NiSi(010) (clean surface, Pnma indexing, b = shortest axis), surface Ni atom (bonded to H and 4 Si; 0.1 Å above the adsorbate-free surface's top heavy atom) beside intact adsorbed SiH3Cl, coverage 0.89 per nm² / r2SCAN on r2SCAN+rVV10 geometries (remark: the thin slab distorts; the surface is metastable, as it has a lower form; partly dissociated, with a bond stretched by over 18%; at best metastable, as a reacted form is lower) / Bader charge on Ni in the ground state -0.38 e / Bader charge on Ni in the core-hole state, including the charge of the hole 0.00 e
ruthenium aluminide (space group Pm-3m), vacancy-assisted Ni migration, on Al's site, paired with a vacancy of Al / r2SCAN meta-GGA / net atomic charge of Ni from Bader analysis, lowest-energy state 0.05 e / magnetic moment of the nickel atom in the minimum-energy configuration 0.02 Bohr magnetons / relaxation volume in the lowest-energy state -3.1 Å^3 / shortest Ni–Ru interatomic distance in the most stable configuration 2.53 Å / shortest Ni–Al interatomic distance in the most stable configuration 2.98 Å
ZrB2 (space group P6/mmm), Ni on B's site / r2SCAN meta-GGA / q_Bader(Ni) -0.97 e / Ni site moment, m(Ni) 0.0 Bohr magnetons / trace of the relaxation volume tensor 8.6 Å^3 / minimum Ni-B distance 1.95 Å
HfN (space group Fm-3m), Ni migration by the vacancy mechanism, on N's site, paired with a vacancy of N / r2SCAN meta-GGA / net atomic charge of Ni from Bader analysis, lowest-energy state -1.99 e / magnetic moment of the nickel atom in the minimum-energy configuration 0.0 Bohr magnetons / relaxation volume in the lowest-energy state 9.7 Å^3 / shortest Ni–Hf interatomic distance in the most stable configuration 2.35 Å
interstitial Ni in amorphous SiO2, charge 0, mean over cells / r2SCAN meta-GGA (remark: a learned potential made the glass) / Ni Bader charge, initial configuration of migration 0.31 e / net spin moment at the initial site of the migration path 0.5 Bohr magnetons / Ni nearest-neighbor distance before migration 1.79 Å / initial-state strain energy of the glass matrix for migration 4.02 eV
Ta4N3 (space group I4/mmm), Ni_i migration, an ordered alloy / r2SCAN meta-GGA / q_Bader(Ni) at the transition state -0.97 e / Ni magnetic moment at the saddle point 0.0 Bohr magnetons / relaxation volume at the saddle point 14.5 Å^3 / shortest Ni–Ta separation in the transition-state geometry 2.12 Å / shortest Ni–N separation in the transition-state geometry 2.72 Å
interstitial Ni in amorphous Si3N4, charge 0, mean over cells / r2SCAN meta-GGA (remark: a learned potential made the glass; the guest binds to a flaw of the glass in some cells) / Ni Bader charge, initial configuration of migration 0.23 e / net spin moment at the initial site of the migration path 0.5 Bohr magnetons / Ni nearest-neighbor distance before migration 1.95 Å / initial-state strain energy of the glass matrix for migration 2.52 eV
one Ni adatom on unsupported graphene with one missing C atom, under 4% biaxial tension, where it lands / r2SCAN+rVV10 / QTAIM charge of Ni 0.61 e / atomic moment of nickel by Hirshfeld analysis 0.00 Bohr magnetons / total magnetic moment 0 Bohr magnetons / shortest Ni-C distance 1.80 Å